{"compound": "AgPd₂Zn", "space_group": "Fm3̄m, cubic", "system": "started as Fm-3m", "method": "DFT-HSE06", "computed E_gap [eV]": 0.00}
{"compound": "AgSr₅", "space_group": "P4/mmm, tetragonal", "method": "PET-MAD-S 1.6 (machine-learned potential)", "remark": "without LO-TO splitting", "ω_max(Γ) [1/cm]": 109}
{"compound": "NbS₂", "space_group": "R3̄m, rhombohedral", "method": "r2SCAN-L", "electronic density of states near the Fermi level (within about 0.2 eV) [states/eV per atom]": 0.651, "Fermi velocity averaged over the Fermi surface [10⁵ m/s]": 4.088}
{"compound": "Ta3Cr2Rh", "space_group": "P4/mmm", "method": "MS-PBEl", "remark": "doubtful: it includes the strain energy of another functional's geometry", "formation energy per atom [eV atom⁻¹]": -0.20}
{"compound": "MgS₂Zn", "space_group": "Pmc2₁, orthorhombic", "system": "-2.4% uniaxial strain along [010]", "method": "DFT-HSE06", "cell volume per atom [Å³ per atom]": 21.1}
{"compound": "Sc₂Se₂Te", "space_group": "Immm, orthorhombic", "system": "-1% biaxial strain in the (001) plane", "method": "PET-OMat-S (machine-learned potential)", "strain energy Es [meV per atom]": 2.048, "mean biaxial stress (tension positive) [GPa]": -1.228}
{"compound": "AlNi₄U", "space_group": "F4̄3m, cubic", "system": "+1% biaxial strain in the (001) plane", "method": "MACE-MPA-0 (machine-learned potential)", "strain energy Es [meV per atom]": 1.449, "mean biaxial stress (tension positive) [GPa]": 1.674}
{"compound": "C₂H₈Cl₂N₄S₂Zn", "space_group": "P1̄, triclinic", "method": "rVV10", "remark": "doubtful", "me* [m0]": 4.86}
{"compound": "GePPd₂Sr", "space_group": "I4mm, tetragonal", "method": "SevenNet-l3i5 (machine-learned potential)", "C44 [GPa]": 35.36, "Poisson's ratio (Hill)": 0.341, "isotropic aggregate VP [km s⁻¹]": 4.165, "transverse elastic wave velocity in the polycrystal [km s⁻¹]": 2.046, "Debye temperature ΘD from the average sound velocity [K]": 255.6}
{"compound": "KN3", "space_group": "R-3m", "method": "DFT-PBEsol", "lowest zone-centre optic mode frequency (negative when imaginary) [1/cm]": 128.4, "direction-averaged optical dielectric constant": 2.232, "n∞ (orientational average)": 1.494, "ne − no": 0.384, "experiment": "KN3 (I4/mcm): electronic permittivity 2.3, size of the birefringence 0.14 (at 589 nm, approximate value)"}
{"compound": "Mg₂PbSe₄Sn", "space_group": "R3m, rhombohedral", "method": "DFT-r2SCAN", "cell volume per atom [Å³ per atom]": 24.4}
{"compound": "AlF₆K₃", "space_group": "Fm3̄m, cubic", "system": "+2% biaxial strain in the (001) plane", "method": "DFT-PBEsol", "strain energy Es [meV per atom]": 3.056, "mean biaxial stress (tension positive) [GPa]": 1.903}